DFT results

| Compound | Theory | Remark | Result |
|---|---|---|---|
| fluorine substituting for oxygen in amorphous indium gallium zinc oxide (In:Ga:Zn = 5:1:3) | DD-PBE0 | a learned potential made the glass; not checked against measurements; the sites that gave a value needn't be typical | σ(ΔE_rxn) over sites for filling V_O from ½F₂ (q = 0 → +1, E_F = E_C) 0.45 eV; σ(ΔE_rxn) over sites for filling V_O from ½F₂ (q = +2 → +1, E_F = E_C) 0.36 eV |
| nitrogen substituting for oxygen in amorphous indium gallium oxide with In:Ga = 1:5 | HSE06 (relaxed in HSE06) | a learned potential made the glass; not checked against measurements, and a related check on crystals missed; the sites that gave a value needn't be typical | σ(ΔE_rxn) over sites for filling V_O from ½N₂ (q = +2 → -1, E_F = E_C) 1.15 eV |
| F on O's site in amorphous Ga-Zn oxide (Ga:Zn = 5:1) | HSE06 hybrid DFT | a learned potential made the glass; not checked against measurements; the sites that gave a value needn't be typical | σ(ΔE_rxn) over sites for filling V_O from ½F₂ (q = 0 → +1, E_F = E_C) 0.57 eV; σ(ΔE_rxn) over sites for filling V_O from ½F₂ (q = +2 → +1, E_F = E_C) 0.43 eV |